Task: estimate the PBE result for a neutral cadmium self-interstitial in cubic cadmium selenide (F-43m, no. 216) (32-atom cell).
Answer: maximum change in position of a host atom 0.208 Å

Q: What does MS2 give for a neutral cadmium self-interstitial in Cd₃ZnTe₄ (P-43m, no. 215) (32-atom cell, from the pure elements) (remark: doubtful: it includes the strain energy of another functional's geometry)?
A: The formation energy E_f is 1.63 eV.

Task: estimate the PBE result for a (110) slab of TiCrN₂ (P4/mmm, no. 123) (4.2 Å film).
Answer: DOS within ~0.2 eV of EF 0.440 states/eV per atom, spin polarization near the Fermi level 11.57 % and maximum atom-resolved spin moment 2.324 μ_B

Task: estimate the BLYP result for TiHfCN (R3m, no. 160).
Answer: DOS within ~0.4 eV of EF 0.309 states/eV per atom

Q: What does PET-OMat-S (machine-learned potential) give for a neutral antimony self-interstitial in gallium antimonide-I (32-atom cell, Sb-rich)?
A: The formation energy E_f is 2.61 eV.

Q: What does r2SCAN give for a (11-20) film of SrPbCl4 (about 8 Å thick ({110} on the underlying cubic axes), with Ge for the outermost Pb)?
A: The electron affinity χ is 3.09 eV.

Q: What does LDA give for Ni substituting for Co in ZrCoH3 (Cmcm) (12.5% Ni)?
A: The DOS within ~0.4 eV of EF is 0.439 states/eV per atom, the total magnetization of the cell is 0.000 μ_B and the maximum atom-resolved spin moment is 0.000 μ_B.

Q: What does PBEsol give for ScYO₃ (C2/m, no. 12)?
A: The mean atomic volume is 12.1 Å3/atom.

Task: estimate the r2SCAN result for a (001) slab of Ta₂NbGe₆ (C222, no. 21) (6.8 Å film) (remark: doubtful: it includes the strain energy of another functional's geometry).
Answer: E_surf 1.97 J m⁻²

Task: estimate the PBEsol result for SnGe3Si8 (P1).
Answer: density ρ 3.585 g/cm3, average nearest-neighbor distance 2.377 Å, lattice parameter a 6.822 Å, unit-cell edge length b 6.828 Å, unit cell dimension c 6.831 Å and average distance d_avg from Ge to the 4 nearest atoms 2.436 Å

Task: estimate the PBE result for Hf₂AgCd (P4mm, no. 99) (under -1.5% of biaxial strain in the (001) plane).
Answer: lattice parameter a 3.151 Å and unit cell dimension c 8.328 Å

Q: What does PBE give for Sc2GaAlO6 (R3)?
A: The electron effective mass m* is 0.77 m₀.